Computed values

- (2×1)-reconstructed Si(100) surface with each dimer atom capped by one H, Ni atom (in C5H7NiO2; bonded to 2 O, and to 2 Si of the surface) of the adsorbed product of the step Si-H* + Ni(acac)2 → Si-Ni(acac)* + Hacac, surface concentration Γ = 0.85 nm⁻²: PBEsol ΔSCF on r²SCAN+rVV10 geometries (remark: not checked against measurements; the product may have lower forms; less sure for a transition metal in a compound) core-level Ni 2p3/2 binding-energy shift (relative to Ni bonded to 4 O in gaseous Ni(acac)2) -2.38 eV